First-principles data

- AB-type thermal ALD cycle for Ir on Ir(211) (A = Ir(C5H5)(CO)2, B = H2), doses: 10 Pa for 2 s then 100 Pa for 10 s, with 5 s purges: a mean-field microkinetic model on rev-vdW-DF2 (worse than guessing on published processes) (remark: this model missed its lab check; every site acts as a step edge in the model; the precursor already loosens a ligand as it lands; the model has no sink for the precursor's carbon, so any that stays limits growth; by-products leave only because the model's crowding weakens their binding; self-limited growth) net areal density of Ir atoms added per cycle at 100 °C 1.2 atoms/nm², net areal density of Ir atoms added per cycle at 200 °C 2.2 atoms/nm², net areal density of Ir atoms added per cycle at 300 °C 13 atoms/nm², net areal density of Ir atoms added per cycle at 400 °C 8.3 atoms/nm²